Computed values

PET-OMat-S (machine-learned potential) gives CoAgAl2 (P4/mmm) a lowest Γ-point phonon frequency excluding acoustic modes (imaginary reported as negative) of 81.86 cm⁻¹.
SevenNet-0 (machine-learned potential) gives ordered Sn0.3Ge0.3Si0.4 (No. 44) a lowest Γ-point phonon frequency excluding acoustic modes (imaginary reported as negative) of 40.55 cm⁻¹.
DFT-PBE predicts that ordered Si0.5Ge0.5 (No. 166) (+3% biaxial strain in the (10-10) plane, other dimensions held) has a lowest Γ-point phonon frequency excluding acoustic modes (imaginary reported as negative) of 89.99 cm⁻¹.
PET-OMat-S (machine-learned potential) gives HfVO4 (No. 109) a lowest Γ-point phonon frequency excluding acoustic modes (imaginary reported as negative) of 92.64 cm⁻¹.
DFT-r2SCAN gives antifluorite dilithium telluride (at 2 GPa) a lowest Γ-point phonon frequency excluding acoustic modes (imaginary reported as negative) of 282.4 cm⁻¹, an orientationally averaged electronic relative permittivity εr,∞ of 4.651, a directionally averaged long-wavelength refractive index of 2.156 and a birefringence n∥ − n⊥ relative to the optic axis of 0.000.
SevenNet-l3i5 (machine-learned potential) predicts that ordered GaP0.8As0.2 (No. 44) has a lowest Γ-point phonon frequency excluding acoustic modes (imaginary reported as negative) of 70.76 cm⁻¹.
MACE-MPA-0 (machine-learned potential) predicts that V2HfCN2 (No. 156) has a lowest Γ-point phonon frequency excluding acoustic modes (imaginary reported as negative) of 119.8 cm⁻¹.
DFT-PBEsol gives anti-CdCl2-type Cs2O (R-3m) (-1.5% biaxial strain in the (0001) plane) a lowest Γ-point phonon frequency excluding acoustic modes (imaginary reported as negative) of 50.81 cm⁻¹.
rVV10 predicts that GeSc3SbSe7 (No. 156) has a lowest Γ-point phonon frequency excluding acoustic modes (imaginary reported as negative) of 16.65 cm⁻¹.
TPSS gives ordered Sn0.5Ge0.5O2 (No. 65) (+1% biaxial strain in the (001) plane) a lowest Γ-point phonon frequency excluding acoustic modes (imaginary reported as negative) of 121.5 cm⁻¹.
MACE-MPA-0 (machine-learned potential) gives Cs3CuF5 (No. 127) a lowest Γ-point phonon frequency excluding acoustic modes (imaginary reported as negative) of -59.07 cm⁻¹.
DFT-PBE predicts that Ta2NbCo9 (No. 123) has a lowest Γ-point phonon frequency excluding acoustic modes (imaginary reported as negative) of 101.1 cm⁻¹.
EAM (force field) gives CuTa (No. 63) (remark: doubtful: it relaxed to a cell whose proportions differ from the given one's by over 8%) a lowest Γ-point phonon frequency excluding acoustic modes (imaginary reported as negative) of 68.62 cm⁻¹.
PET-OMat-S (machine-learned potential) gives In4AlP3As2 (No. 160) a lowest Γ-point phonon frequency excluding acoustic modes (imaginary reported as negative) of 33.95 cm⁻¹.
DFT-PBEsol gives RbYS2 (No. 166) (+2% biaxial strain in the (11-20) plane, other dimensions held) a lowest Γ-point phonon frequency excluding acoustic modes (imaginary reported as negative) of 69.98 cm⁻¹.
r2SCAN+rVV10 predicts that LaOBiTe2 (No. 129) has a lowest Γ-point phonon frequency excluding acoustic modes (imaginary reported as negative) of 20.03 cm⁻¹.